Compound & System & Theory & Remark & Isotropic ²⁷Al hyperfine coupling a [MHz] & Axial ²⁷Al hyperfine coupling b (A∥ = a + 2b) [MHz] \\
\hline
AlN (aluminum nitride) & (Zn_Al + Ca_Al) complex, charge -1, spin 1/2, about Cs symmetry, nucleus: Al with 4 N at 1.87 to 1.90 Å, 4.5 Å from the atom with the most spin, mean of 2 alike & HSE06 & rough, as it's sensitive to the k-mesh; the isotropic part lacks core polarization & 2.40 & 1.24 \\